## cubic Y$_2$O$_3$ [Ia$\bar{3}$], v$_{Y}$–N$_{O}$ pair, charge -3, spin 1/2, on the Y site with 6 O at a mean 2.28 Å, about C1 symmetry, nucleus: Y with 1 N at 2.22 Å and 5 O at 2.27 to 2.36 Å, 2.22 Å from the atom with the most spin
PBEsol on HSE06 geometries results
remark: the isotropic part lacks core polarization
isotropic part of the ⁸⁹Y hyperfine tensor: 6.27 MHz
axial component b of the ⁸⁹Y hyperfine tensor (where A∥ = a + 2b): -1.25 MHz